Task: estimate the DFT (r2SCAN) result for hexagonal Pt6EuNaB2 (P6/mmm, No. 191).
Answer: ΔEf -0.66 eV atom⁻¹